Simulation summary

compound & symmetry & case & theory & remark & result \\
\hline
Ru(C2H5)Cp(CO)2 adsorbed on Ru(10-15) precovered with 8.9 O per nm² & - & A = 1.69 nm² & r2SCAN+rVV10//rev-vdW-DF2 & the same calculation in rev-vdW-DF2 missed its lab check on clean surfaces; the layer rearranges into a higher form than its reference, and a lower one may exist; the layer has a lower arrangement that the search missed; the search may have missed a lower arrangement of the layer; it binds differently on the clean surface & ΔΔE_ads vs. clean surface (positive = weaker binding) 1.89 eV \\
the aqueous equilibrium [CeF4(H2O)3]⁻ ⇌ [CeF4(OH)(H2O)]²⁻ + H2O + H⁺ & - & - & r2SCAN-D4/SMD//B3LYP-D4 with 12 explicit outer waters & the same calculation in ωB97M-V/SMD missed its lab check; the method's mean absolute error on like measurements is 2.6 log units; Ce's f orbital was held fixed, which can move it by several kJ/mol & dissociation constant (pKa, 25 °C) 10.4 \\
the gas-phase reaction Ru(cymene) + C6H5OH → RuH(OC6H5)(cymene) & - & second reactant: a molecular model of a phenolic hydroxyl; surface modeled: an oxidised carbon mask, or a resist; cymene: p-cymene & ωB97X-V & - & Hirshfeld partial charge on the Ru atom of the first reactant 0.19 e \\
GaSb & F$\bar{4}$3m & one-dimensional strain normal to (111), laterally clamped & PBEsol & - & σ$_{true}$ at 1.2% tensile strain 1.23 GPa; σ$_{true}$ at 3% tensile strain 2.93 GPa; σ$_{true}$ at 6% tensile strain 5.39 GPa; σ$_{true}$ at 9% tensile strain 7.32 GPa; σ$_{true}$ at 12% tensile strain 8.74 GPa; σ$_{true}$ at 15% tensile strain 9.50 GPa \\
baddeleyite-type HfO$_2$ & - & $\mathrm{Nb_{Hf}}$-$\mathrm{In_{Hf}}$ complex, energetically preferred configuration in each charge state & r2SCAN & not checked against measurements & lowest eigenvalue of the elastic dipole tensor in charge state 0 (positive for lattice expansion) -2.1 eV; second-largest principal component of the elastic dipole tensor for charge state 0 (positive if the defect expands the lattice) -0.3 eV; P$_1$ in the 0 charge state (elastic dipole principal values ordered P$_1$ ≥ P$_2$ ≥ P$_3$, positive for dilatation of the crystal) 1.7 eV \\
reaction Ru(EtCp)2(g) + Al(C2H5)3(g) → RuAl(s) + 7/2 CH3CCH(g) + 19/4 C2H4(g) & - & - & ωB97M(2) with measured sublimation enthalpies and rev-vdW-DF2's formation energy of the solid & the same calculation in ωB97M-V missed its lab check & ΔH$_r$ at 298 K 8.43 eV \\
interstitial O near the interfaces of HfO$_2$ on an interfacial SiO$_2$ layer on Si(110) & - & 1.6 Å into the amorphous HfO2 from interface 3, the second interface of SiO2 with HfO2, bonded to 2 Hf + 1 O at charge 0, bonded to 3 Hf at charge -2 & r2SCAN & one site in one model; one charge is only metastable; the defect moves or rebonds away from this site; the same calculation in HSE06 missed its lab check & 0/-2 trap level above the silicon valence band edge -0.87 eV \\
O vacancy holding one H in amorphous In-Zn oxide (In:Zn = 1:5) & - & - & r2SCAN & a learned potential made the glass; not checked against measurements; leaves out levels buried in the valence band; some of its traps are shallow in r2SCAN, and may ionise in a larger cell & σ$_{sites}$ of the occupied KS defect level, charge -1 0.30 eV \\
solid Ru(C5Me5)(CO)2Cl & - & ordered model of a disordered molecular solid, P$\bar{1}$ symmetry, primitive-cell Z = 2 & PBE0-D4//rev-vdW-DF2 & the same calculation in rev-vdW-DF2 missed its lab check on differences between like compounds & ΔE$_{sub}$ (static, no vibrations) 101.2 kJ mol⁻¹; enthalpy of sublimation at 298 K 96.1 kJ mol⁻¹; static sublimation energy (D4 dispersion term only) 94.5 kJ mol⁻¹ \\
bare wurtzite ZnO(10$\bar{1}$0) & - & ordered monolayer of the thiol C2H6S (R-SH → RS* + H*, R = ethyl, H* on a surface anion), surface density 3.98 molecules per nm², 2 in each cell & rev-vdW-DF2 & not checked against measurements & energy of reaction per attached molecule starting from the unfunctionalised substrate and the gas (negative if downhill) -1.95 eV; areal reaction energy ΔE/A (uncoated surface and gas as reference, ΔE < 0 favorable) -7.7 eV/nm² \\
hawleyite (CdS) & - & $\mathrm{I_{S}}$ defect, under the most favourable growth conditions for the dopant, Δμ_I = -1.09 eV and Δμ_S = -1.61 eV relative to the elemental phases & r2SCAN with HSE06 band edges & not converged with the cell's size; not checked against measurements & formation energy (charge +1, Fermi level at VBM) -1.41 eV; E$_{form}$ (E$_F$ at midgap) -0.35 eV \\
cubic TaN(100) from a bare start, with 1.3 N per nm² substituted, each by 2 O & - & removal of one surface atom as TaO2(g), cell area 0.77 nm² & RPBE//r2SCAN+rVV10 & not checked against measurements; a rebuilt layer, which a real surface needn't reach; an upper bound; r2SCAN+rVV10's magnetism here may be an artefact; the starting surface has a lower form & energy cost of removal at the easiest site found, with any ligands abstracted from the surface 7.86 eV \\
SnF$_4$ (001) & - & reaction Sn* + F* + NH3(g) → Sn(NH2)* + HF(g) at a top Sn atom (originally bonded to 6 F), cell area 1.65 nm² & ωB97M-V//r2SCAN+rVV10 & not checked against measurements & reaction energy of the ligand's uptake 0.02 eV \\
InGaZnO4 & P2/m & Al on Ga's site next to interstitial O, with its cations ordered, net spin 0 μB at charge +2 and 1 μB at charge +1 & r2SCAN & one charge would lose its carrier to a band; from an extrapolated curve; such values missed their lab check & E$_{rel}$ (q = +2, from the q = +1 geometry) 0.78 eV; E$_{rel}$ (q = +1, from the q = +2 geometry) 3.70 eV \\
6-atom tin cluster on the (111) surface of iridium & - & lowest-energy non-flat-lying structure & r2SCAN+rVV10 & - & smallest Sn-Sn separation within the cluster 2.92 angstrom; shortest interatomic distance to Ir in the surface 2.57 angstrom; overall charge state of the cluster from Bader charge analysis 2.67 e; cluster net spin magnetic moment from Hirshfeld analysis 0.0 Bohr magnetons; cluster–substrate binding energy excluding the relaxation of the detached cluster (positive = bound) 16.56 eV \\
amorphous oxide of In and Ga in the atomic ratio 2:1 & - & O atom (bonded to 4 In; to 4 In and 1 Ga without the defect; 2.70 Å from the defect) at an O vacancy holding one H (charge +1; as H on metal; the missing O was bonded to 1 In and 2 Ga; nearest metals Ga at 1.9 Å, Ga at 2.5 Å, In at 2.6 Å, In at 2.9 Å and Ga at 3.6 Å) & r2SCAN & not checked against measurements; a learned potential made the glass; without the cell's charged background, about 0.2 eV higher per unit of positive charge; with the core hole its sign may differ & initial-state chemical shift of the O 1s binding energy from its mean in the defect-free film -0.55 eV; initial-state O 1s core-level binding energy shift relative to the same atom in the defect-free structure -0.12 eV \\
C & Fd-3m & interstitial N, net spin 0 μB at charge +1 and 1 μB at charge 0 & HISS & this method missed its lab check & (0/+) defect level above the top of the valence band 0.92 eV; (0/+) defect level below the bottom of the conduction band 5.10 eV \\
gas-phase ligand metathesis Sb(N(CH$_3$)$_2$)3 + AlH$_3$ → SbH(N(CH$_3$)$_2$)2 + AlH$_2$(N(CH$_3$)$_2$) & - & - & ωB97M-V//ωB97X-D3(BJ) & not checked against measurements & enthalpy change of the reaction at 298 K -83.8 kJ mol⁻¹; reaction Gibbs energy Δ$_r$G at 100 °C and 1 bar -93.3 kJ mol⁻¹; reaction Gibbs energy Δ$_r$G at 200 °C and 1 bar -96.3 kJ mol⁻¹; reaction Gibbs energy Δ$_r$G at 300 °C and 1 bar -99.4 kJ mol⁻¹; reaction Gibbs energy Δ$_r$G at 400 °C and 1 bar -102.5 kJ mol⁻¹ \\
bare (1$\bar{1}$02)-oriented α-Al$_2$O$_3$ substrate & - & ordered monolayer of the phosphonic acid C8H19O3P (R-PO(OH)2 → RPO3H* + H*, R = octyl, H* on a surface anion), surface density 4.11 molecules per nm², 1 in each cell & r2SCAN+rVV10 on rev-vdW-DF2 geometries & not checked against measurements & energy of reaction per attached molecule starting from the unfunctionalised substrate and the gas (negative if downhill) -4.95 eV \\
4H-SiC(000$\bar{1}$)–H (one H per topmost C) after Cl substitution at 6.1 sites per nm² & - & cell area 0.98 nm² & r2SCAN+rVV10 & from a provisional projection; on the hexagonally stacked one of this polytype's two terraces & pre-modification mean ICOHP of the back bonds to Si that survive, at surface C that becomes bonded to 1 added Cl -7.27 eV; avg. ICOHP (C–Si back bonds, intact), after modification, surface C bound to 1 added Cl -7.18 eV \\
wurtzite AlN & P6$_3$mc & $\mathrm{H_{i}}$-$\mathrm{Y_{Al}}$ complex, charge 0, spin 1/2, about Cs symmetry, nucleus: N with 4 Al at 1.88 to 1.91 Å, 2.27 Å from the atom with the most spin & r2SCAN on HSE06 geometries & this charge is never the stable one & ¹⁴N quadrupole coupling constant e²qQ/h -0.09 MHz; net spin within the atom's Voronoi cell 0.073 electrons \\
gas-phase dissociative electron attachment e⁻ + Se(NH2)(OtBu) → Se(NH2) + OtBu⁻ & - & - & B2GP-PLYP-D3(BJ)//ωB97X-D3(BJ) & not checked against measurements & thermodynamic threshold energy at 0 K 0.48 eV \\
gas-phase oxidative addition NbHCp2 + HI → NbH2Cp2I & - & - & r2SCAN-D4 on a saddle from the learned potential OrbMol-v2 & not checked against measurements; DFT didn't confirm this saddle & triplet transition-state electronic energy versus separated reactants 97.1 kJ mol⁻¹ \\
polar o-Hf$_{0.5}$Zr$_{0.5}$O$_2$ with 12.5% of the cations replaced by Ce & - & biaxially strained (+2%) (001) film, single Hf$_{14}$Zr$_{14}$Ce$_4$O$_{64}$ SQS, coherent polarization reversal, O-crossing path through Pbcm (cation planes traversed) & r2SCAN+rVV10 & this method missed its lab check; real films switch at far lower fields & theoretical intrinsic coercivity from the steepest slope of the polarization-reversal path, forward 13.9 MV/cm; intrinsic E$_c$ from the steepest slope of the path (backward) 13.8 MV/cm \\